Computed values

a free-standing (-111) film of 6 cation layers cut from monoclinic (P21/c) ZrO2, bare, doped with 1 Ge for Zr per 44 Å² cell, dopants in the outermost cation layer / r²SCAN+rVV10 (remark: not checked against measurements) / mean effective coordination number of Ge 4.8 / mean bond length of Ge 1.854 Å / mean Bader charge of Ge 2.46 e / mean change in the bond vectors far from the dopants 0.02 Å